DFT results

Calculations on Zn2SeTe [R3m] (R3m order with 12% unlike pairs) with r2SCAN yield a relative energy vs. the R3m ordering with 25% heteroatomic pairs of -0.786 meV per atom.